DFT results

1. Cs₂MnH₃F₃ in Fmm2: PET-OMat-S+D3(BJ) (machine-learned potential) Debye temperature from elastic constants 151.7 K
2. Bi2Sb2Se3Te3 in Cm, neutral Sb vacancy (site 2 of 2), 30-atom cell: PBE+D3(BJ) avg. 1NN radial relaxation around the defect (+ outward, − inward) -0.032 Å, largest atomic shift in the host crystal 0.138 Å
3. ordered MoS₀.₅Se₀.₅Te in P3m1, trigonal, neutral Cu interstitial (Cuᵢ), supercell size: 24 atoms, reference: pure elements: PET-OMat-S+D3(BJ) (machine-learned potential) E$_{f}$ 1.12 eV
4. WMoTe4 in Cm: BLYP (remark: doubtful) electron band mass 0.94 m₀
5. Ga4AlP2As3 in R3m: r²SCAN hole effective mass (harmonic mean over directions) 0.204 m₀
6. BaMn$_{2}$P$_{2}$, slab model of the (101) surface, approximately 11 Å thick, with As on the outermost P sites: r²SCAN (remark: doubtful) work function 3.98 eV
7. Zr$_{2}$Sc$_{4}$VTe$_{2}$ in #38: LDA DOS near E$_{F}$ (about ±0.4 eV) 0.838 states/eV per atom, mixing enthalpy with respect to P$\bar{6}$2m Zr$_{6}$VTe$_{2}$ and P$\bar{6}$2m Sc$_{6}$VTe$_{2}$ -28.95 meV/atom
8. VMnB2 in Amm2, (010) surface, 9.0 Å film: GGA-PBEsol (remark: doubtful) magnetization M 0.05 Bohr magnetons per atom
9. Cd4Mg2S3Se3 in P-3m1, Br substituting for S (next to 6 Mg), 1 in 9: GGA-PBE unit cell dimension a 3.938 Å, c-axis length 19.39 Å, mean dopant-site bond length (CN = 6) 2.938 Å, relative change in volume per atom 2.172 %
10. AlCl3 in C2/m, sheet, 1 layer: PBE+D3(BJ) mean distance to the closest neighbouring atom 2.334 Å, thickness between the outermost atoms 2.677 Å, unit cell dimension a 5.935 Å
11. SiGe in Cm: HSE06@PBE computed widest band gap in the vicinity of the Fermi level 0.630 eV, computed energy gap between occupied and unoccupied states 0.630 eV [experimental value: Si0.5Ge0.5 (alloy, amorphous): optical gap 1.43 eV (film, hydrogenated a-Si,Ge:H, about 50 at.% Ge, magnetron sputtered, Tauc plot)]
12. Sn5SeTe4 in R-3m: GGA-PBEsol average volume per atom 30.1 Å³ per atom